Simulation summary

When the Ba2HgO2Br2(010) surface (C2/m, #12) (thickness t = 6.4 Å) is calculated with r²SCAN+D4, the CBM depth below vacuum is 1.53 eV. When the neutral yttrium self-interstitial in Y4Ag (I4/m, #87) (25-atom host supercell, Ag-rich regime) is calculated with PET-OMAD-S (machine-learned potential), the formation energy is 2.25 eV.